Calculated properties

compound  space group  functional  result
V$_2$CSe$_2$  P-3m1  r²SCAN+rVV10  (ρλ)_max (worst transport axis) 415 ×10⁻¹⁶ Ω m²
Mg$_3$Ag$_2$Zn$_4$  C2/m  r²SCAN  number of electrons in occupied 4d states per Ag atom 9.9; DOS-weighted average of E − E$_F$ over occupied Ag 4d states -5.72 eV; number of electrons in occupied 3d states per Zn atom 10; DOS-weighted average of E − E$_F$ over occupied Zn 3d states -7.87 eV